DFT results

- Li2Mo2Se3 (P-1): r2SCAN volume 19.4 Å³ per atom
- Al7As5Se3 (#26): r2SCAN+rVV10 volume 23.6 Å³ per atom
- Na3NbSe4 (P-421c): r2SCAN+rVV10 volume 25.3 Å³ per atom
- CsLa3SnTe3 (R3m): r2SCAN volume 39.8 Å³ per atom
- Y2RuCu (#225): r2SCAN volume 20.1 Å³ per atom
- Mg3CdO4 (#31): r2SCANh volume 12.7 Å³ per atom
- LiAlSi2As4 (#33): r2SCAN volume 21.8 Å³ per atom
- CaTh4N4 (I4/m): r2SCAN volume 19.2 Å³ per atom